Computed values

At the PBEsol ΔSCF on r2SCAN+rVV10 geometries level, a surface Si atom (bonded to 2 Si, and to F and N of the adsorbate; 0.5 Å above the adsorbate-free surface's top heavy atom) beside reacted NF3 (split into F2N (on Si) and F (on Si)) on H/Si(111) (1 ML, one H on each top Si) (0.87 nm⁻² coverage) (remark: other products may be lower) shows an E$_B$(Si 2p3/2) (adsorbate-free surface E$_{vac}$ = 0, calibrated to one experimental line) of 105.66 eV and a ΔBE(Si 2p3/2) vs. the substrate peak of 1.53 eV.